First-principles data

Within PBEsol ΔSCF on HSE06 geometries, a Si atom (bonded to 1 O at 1.83 Å and 3 C at 1.85 to 1.86 Å; 1.9 Å from the defect's centre; 2.3 Å into the 4H-SiC from the interface) at a C vacancy (charge +1; spin moment 1 μB; 2.2 Å into the 4H-SiC from the interface) in a stack of SiO$_2$ layer on the 4H-SiC(11$\bar{2}$0) surface (remark: atoms' shifts narrowly missed their lab check; one small model of the interface; the mean of any spin-split line; atoms move off their sites; the frozen core made Si's shifts 12% too large in test molecules) is found to have a change in the same atom's Si 2p binding energy on introducing the defect of 1.37 eV.
Within r²SCAN ΔSCF on HSE06 geometries, a Si atom (bonded to 4 Si at 2.35 to 2.42 Å; 1.3 Å from the defect's centre; 0.5 Å into the Si0.75Ge0.25 from the interface) at an O vacancy (charge 0; 0.6 Å into the amorphous SiO2 from the interface) in a stack of SiO$_2$/strained-Si$_{0.75}$Ge$_{0.25}$(110) (in-plane lattice constant of Si) (remark: atoms' shifts narrowly missed their lab check; one small model of the interface; the frozen core made Si's shifts 12% too large in test molecules) is found to have a Si 2p binding energy shift referenced to the average in the interior of defect-free Si$_{0.75}$Ge$_{0.25}$ of 0.02 eV.